{"compound": "K3In(IO3)6", "space_group": "P-1, No. 2", "method": "r2SCAN meta-GGA", "splitting of the top two valence bands [eV]": 0.02}
{"compound": "Na2NiO2", "space_group": "Cmc21, No. 36", "method": "r²SCAN+U", "splitting of the top two valence bands [eV]": 0.00}